Simulation summary

Calculations on Ag2NiMnO4 [P2/m] with r2SCAN+U yield a splitting between the top valence band and the next same-spin band of 0.99 eV. With r²SCAN, we obtain for Ag2CuS2 [Immm] an Ag 4d projected DOS at the Fermi level (states/eV per Ag atom) of 0.057, a Cu 3d projected DOS at the Fermi level (states/eV per Cu atom) of 0.50 and a S 3p projected DOS at the Fermi level (states/eV per S atom) of 0.43.